{"compound": "BaPtBiAs", "space_group": "Cmcm, No. 63", "method": "r2SCAN+rVV10", "ε′(633 nm)": 0.64, "ε″(633 nm)": 10}